Simulation summary

When a Zn atom (bonded to 4 O; 3.35 Å from the defect) at an O vacancy holding one H (charge -1; as H on metal; the missing O was bonded to 3 Ga; nearest metals Ga at 1.9 Å, Ga at 2.4 Å, Ga at 2.5 Å, Ga at 2.7 Å and Zn at 3.4 Å) in InGaZnO4 quenched into the amorphous state at 3 K ps⁻¹ is calculated with r2SCAN (remark: such values missed their lab check; a learned potential made the glass; it may ionize in a larger cell; metals trap two of the electrons, and in HSE06 such forms are almost never as stable as charge +1), the C_Q(⁶⁷Zn) is 15.6 MHz and the EFG asymmetry parameter η is 0.52.
We ran r2SCAN on r2SCAN+rVV10 geometries on an O atom (in C7H6O; bonded to C, and to Si of the surface; accepting an H bond from O) of reacted benzaldehyde (inserted into a surface Si-O bond) on amorphous SiO2 with 4.1 OH groups/nm² (surface coverage 0.69 nm⁻²) (remark: one small patch, and a learned potential made the glass; the surface is metastable, as it has a lower form; other products may be lower) and found that its ground-state QTAIM charge of O is -1.38 e, its Bader charge of O with the core hole (hole charge included) is -0.80 e and its adsorbate's uptake of Bader electrons in response to core ionisation (overstates the charge transfer) is 0.26.